First-principles data

Calculations on BiCmBr6 in C2 with DFT-HSE06 yield a calculated bandgap energy of 4.3 eV.
With DFT-r2SCAN, we obtain for ScRh2Zn in P4/mmm a mean Bader effective charge QB of Sc of 1.57 e, a mean Bader effective charge QB of Rh of -0.92 e and a mean Bader effective charge QB of Zn of 0.27 e.